Calculated properties

[PBEsol+D3(BJ)] Ga2Al4Sb3As3 in P3m1: heat of formation = -0.17 eV/atom
[DFT (r2SCAN)] fcc indium: density of states within about 0.2 eV of the Fermi energy = 0.416 states/eV per atom, average Fermi velocity = 15.60 10⁵ m/s, total-energy difference E − E_I4/mmm = 1.26 meV atom⁻¹
[DFT (PBEsol)] Zr2Ti2BiSb in I4mm, tetragonal: heat of formation = -0.53 eV/atom
[TASK] Tl2CuAuI6 in I4/mmm: average electron effective mass = 0.30 m_0
[PET-OMAD-S (machine-learned potential)] B5AlN4P2 in R3: heat of formation = -0.65 eV/atom
[DFT (PBEsol)] PtPdSi2 in P21/m, monoclinic, (010) in-plane biaxial strain of +3.6%: calculated energy band gap = 0.00 eV
[DFT (r2SCAN)] MnIn2 in P4/mmm: compression modulus = 49 GPa
[HSE12s] MgSc2Fe in P4/mmm, tetragonal (remark: doubtful: differences from other cells or methods may come from unequal k-meshes, smearings or other settings): Voigt–Reuss–Hill shear modulus = 62.92 GPa, Hill-averaged Young's modulus = 146.4 GPa, C11 = 185.4 GPa, C12 = 12.98 GPa, C13 = 42.43 GPa, C33 = 100.0 GPa
[PET-OMat-S (machine-learned potential)] Ta3Cr2 in I4/mmm, +3.6% biaxial strain in the (001) plane: E(ε) − E(0) = 39.87 meV atom⁻¹, mean biaxial stress (tension positive) = 10.80 GPa
[hybrid DFT (HSE06)] FeBi2PbO6 in R3, rhombohedral, R3 ordering, 100% unlike pairs: magnetization M = 0.40 μB per atom
[SevenNet-l3i5 (machine-learned potential)] Sc2Fe2CoAl in C2/m, monoclinic, (100) in-plane biaxial strain of +2%, no out-of-plane cell relaxation: E(ε) − E(0) = 8.666 meV atom⁻¹, mean biaxial stress (tension positive) = 4.534 GPa
[DD-RSH-CAM] CIN in R3m, at 4 GPa: calculated Eg (direct) = 6.470 eV
[BEEF-vdW] Ir3Co5 in Pmm2: magnetization M = 0.93 μB per atom
[DFT (PBEsol)] Tl3NbO4 in I-42m, tetragonal: calculated Eg (direct) = 2.222 eV
[DFT (r2SCAN)] IrPtNi2Al4 in I4mm, tetragonal, under uniaxial strain of -1.5% in the [110] direction: average transverse strain = 0.642 %
[hybrid DFT (HSE06)] Ba2LaTaO6 in R-3, rhombohedral, (11-20) in-plane biaxial strain of -0.5% (remark: doubtful: the cells may differ in a second way, such as a distortion that only some of them made, so their differences needn't come from the stated change): calculated energy band gap = 5.11 eV
[PET-OMAD-S (machine-learned potential)] Sc3Zr2N4 in R-3m, rhombohedral: lowest zone-center optical phonon frequency (negative if imaginary) = 86.21 cm⁻¹
[DFT (PBEsol)] In2GaPBi2 in I-4m2, tetragonal: volume per atom = 31.3 Å³ per atom
[hybrid DFT (HSE06)] MgCd2Te3 in Cc, monoclinic: volume per atom = 34.8 Å³ per atom
[SevenNet-0 (machine-learned potential)] Co2CuAl4 in R-3m, rhombohedral: lowest zone-center optical phonon frequency (negative if imaginary) = 106.4 cm⁻¹
[DFT (PBEsol)] Pb2CoPO6 in Fm-3m, cubic: heat of formation = -1.27 eV/atom
[PBEsol+DMFT] IrCoNi2Al4 in Pmm2: largest long-lived d-shell local moment in the paramagnetic state = 0.227 μ_B, maximum equal-time d-shell moment = 1.342 μ_B, ratio of the quasiparticle effective mass to the band mass = 1.276
[DFT (r2SCAN)] TaRh in P4/nmm: density of states within about 0.2 eV of the Fermi energy = 0.859 states/eV per atom, average Fermi velocity = 3.872 10⁵ m/s
[WC] Fe2NiZnN in P4/mmm (remark: doubtful: it includes the strain energy of another functional's geometry): heat of formation = -0.32 eV/atom